DFT results

transition-state theory with Eckart tunneling on PBE0-D3(BJ)//ωB97X-D3(BJ) run on homogeneous gas reaction in which TiCl4 and Al(CH3)3 swap ligands to yield Ti(CH3)Cl3 and Al(CH3)2Cl (remark: not checked against measurements; overstated, as the saddle lies below the reactants) finished: log₁₀ of the rate coefficient in cm³ molecule⁻¹ s⁻¹ at 100 °C in the high-pressure limit = -12.6, log₁₀ of the rate coefficient in cm³ molecule⁻¹ s⁻¹ at 200 °C in the high-pressure limit = -13.0, log₁₀ of the rate coefficient in cm³ molecule⁻¹ s⁻¹ at 300 °C in the high-pressure limit = -13.2, log₁₀ of the rate coefficient in cm³ molecule⁻¹ s⁻¹ at 400 °C in the high-pressure limit = -13.3
GGA-PBEsol run on pentamagnesium digallide (Mg5Ga2) (Ibam, no. 72), r2SCAN structure, axes c < a < b finished: Sharvin conductance per unit area through the (001) plane = 0.502 ×10¹⁵ S/m², Sharvin conductance per unit area through the (100) plane = 0.492 ×10¹⁵ S/m², Sharvin conductance per unit area through the (010) plane = 0.527 ×10¹⁵ S/m², Sharvin conductance per unit area through the (110) plane = 0.512 ×10¹⁵ S/m², Sharvin conductance per unit area through the (101) plane = 0.511 ×10¹⁵ S/m², Sharvin conductance per unit area through the (011) plane = 0.504 ×10¹⁵ S/m²
HSE06 at r2SCAN's lattice run on elemental silicon (Si), C–N complex (C(Si)–N(Si)), charge -1, C3v symmetry, local vibrational mode: the 2nd highest of 2, 2-fold degenerate finished: harmonic vibrational frequency (64-site supercell, single k-point) = 691 cm-1
r2SCAN ΔSCF run on low-density a-InGaZnO4 (ρ = 5.53 g/cm³), In atom (with a share of the trapped electrons; neighbours O at 2.14, 2.16 and 2.18 Å; nearest metal Zn at 2.54 Å; 2.04 Å from the defect) at an O vacancy holding one H (charge -1; as H on metal; the missing O was bonded to 2 In, 1 Ga and 1 Zn; nearest metals Zn at 1.6 Å, In at 2.0 Å, In at 2.7 Å, Ga at 3.3 Å and Zn at 3.4 Å) (remark: not checked against measurements; a learned potential made the glass; metals trap two of the electrons, and in HSE06 such forms are almost never as stable as charge +1; includes a lasting rearrangement of the glass; without the cell's charged background, about 0.2 eV higher per unit of positive charge) finished: In 3d BE shift vs. mean In BE of the defect-free film = -0.34 eV